Al2Sn(BO3)2F2 (I41/amd) by r²SCAN → shortest B–O bond length 1.37 Å, shortest Al–F bond length 1.82 Å, shortest Sn–O bond length 2.26 Å
mullite-type LaMn2O5 by r²SCAN+U → shortest Mn–O bond length 1.88 Å, shortest La–O bond length 2.41 Å
Li2VF6 (P4_2/mnm) by r²SCAN+U → shortest V–F bond length 1.81 Å, shortest Li–F bond length 1.97 Å
La2NiAlO6 (C2/m) by r²SCAN+U → shortest Al–O bond length 1.86 Å, shortest Ni–O bond length 1.90 Å, shortest La–O bond length 2.41 Å
BaLaCuTe2Se (Cmcm) by r²SCAN+rVV10 → shortest Cu–Se bond length 2.62 Å, shortest Cu–Te bond length 2.63 Å, shortest La–Se bond length 2.96 Å, shortest Ba–Se bond length 3.30 Å
InGaTiF6 (C2) by r²SCAN+U+rVV10 → shortest Ti–F bond length 1.86 Å, shortest Ga–F bond length 2.11 Å, shortest In–F bond length 2.44 Å
CsSn2Cl5 (I4/mcm) by r²SCAN+rVV10 → shortest Sn–Cl bond length 2.58 Å, shortest Cs–Cl bond length 3.53 Å
Ba2P2O7 (barium diphosphate) (Pnma) by r²SCAN → shortest P–O bond length 1.51 Å, shortest Ba–O bond length 2.60 Å